Computed values

According to r²SCAN+rVV10, C₅H₆N₂O₂S in P-1, #2 has an average C Bader charge of 0.76 e, an average H Bader charge of 0.18 e, an average O Bader charge of -1.22 e, an average N Bader charge of -1.30 e and an average S Bader charge of 0.16 e.

According to r²SCAN+U, Cr2Te4O11 in P21/c has a hole effective mass along b of 6.6 m₀, a hole effective mass at 3 degrees from the crystallographic c direction of 8.3 m₀ and a hole eff. mass (3° from bc-plane normal) of 44 m₀.

At the r²SCAN level, LaPd₆Au in P4/mmm, #123 shows an ε2 at 0.5 eV excluding the intraband (Drude) term of 41, an ε2 at 0.75 eV excluding the intraband (Drude) term of 24, an ε2 at 1 eV excluding the intraband (Drude) term of 27, an ε2 at 1.25 eV excluding the intraband (Drude) term of 26, an ε2 at 1.5 eV excluding the intraband (Drude) term of 23 and an ε2 at 2 eV excluding the intraband (Drude) term of 15.

According to r²SCAN, CoNi₉Cu₂ in P4/mmm, #123 has a modulus of rigidity of 92.5 GPa, a modulus of elasticity in tension of 242 GPa, a Poisson's ratio σ of 0.31, a density of 9.28 g/cm³, a bulk modulus of 210 GPa and a universal anisotropy index A^U of 1.2.

According to r²SCAN, YCo3P2 in Pmmn has an average Y Bader charge of 1.71 e, an average Co Bader charge of -0.01 e and an average P Bader charge of -0.85 e.

According to r²SCAN, NdTl₃ in Pm-3m, #221 has an ε2 at 0.5 eV excluding the intraband (Drude) term of 98, an ε2 at 0.75 eV excluding the intraband (Drude) term of 57, an ε2 at 1 eV excluding the intraband (Drude) term of 40, an ε2 at 1.25 eV excluding the intraband (Drude) term of 33, an ε2 at 1.5 eV excluding the intraband (Drude) term of 27 and an ε2 at 2 eV excluding the intraband (Drude) term of 19.

At the r²SCAN level, SrTeO4 in P2/c shows an E above hull of 69 meV atom⁻¹, a cohesive energy of 4.46 eV/atom, a density of 5.29 g/cm³ and a formation energy with SOC of -1.882 eV/atom.

At the r²SCAN+rVV10 level, Rb2PbBr3Cl in Immm shows an average volume of rubidium atoms by Bader partitioning of 32.3 Å3, an average volume of lead atoms by Bader partitioning of 23.0 Å3, an average volume of bromine atoms by Bader partitioning of 46.8 Å3 and an average volume of chlorine atoms by Bader partitioning of 35.1 Å3.

According to r²SCAN+rVV10, Be₂PtBr₈ in C2/m, #12 has an E above hull of 24 meV atom⁻¹, a cohesive energy of 3.08 eV/atom, a density of 4.83 g/cm³ and a formation energy with SOC of -0.736 eV/atom.

According to r²SCAN, GaIrSe₃ in Pnma, #62 has an energy spacing of the two uppermost valence bands of 0.14 eV.

At the r²SCAN level, MgMoRh₂ in P4/mmm, #123 shows an ε2 at 0.5 eV excluding the intraband (Drude) term of 24, an ε2 at 0.75 eV excluding the intraband (Drude) term of 29, an ε2 at 1 eV excluding the intraband (Drude) term of 37, an ε2 at 1.25 eV excluding the intraband (Drude) term of 43, an ε2 at 1.5 eV excluding the intraband (Drude) term of 38 and an ε2 at 2 eV excluding the intraband (Drude) term of 28.

At the r²SCAN shifted to the HSE06 gap level, Sc₆OsO₁₂ in R-3, #148 shows a real part of the refractive index at 589 nm with the electric field perpendicular to c of 2.30 and a nc(589 nm) of 2.35.

According to HSE06, CuS₂Br in P2₁/c, #14 has a calculated band gap Eg of 1.7 eV.

At the r²SCAN shifted to the HSE06 gap level, KTlOs₂O₈ in C2/m, #12 shows a refractive index in the long-wavelength limit of 1.87, a high-frequency dielectric constant of 3.48, a refractive index n (λ = 589 nm) of 1.92, a Δn (long-wavelength limit) of 0.082, an optical birefringence at 589 nm of 0.204 and a photon energy hν at the 1 per micron onset of direct absorption of 1.77 eV.

According to r²SCAN, ZrV₂B₆ in P6/mmm, #191 has a B–B nearest-neighbor distance of 1.69 angstrom, a minimum V–B interatomic distance of 2.39 angstrom and a minimum Zr–B interatomic distance of 2.43 angstrom.

According to r²SCAN, strontium germanate in C2/c, #15 has an average Sr Bader charge of 1.66 e, an average Ge Bader charge of 2.43 e and an average O Bader charge of -1.36 e.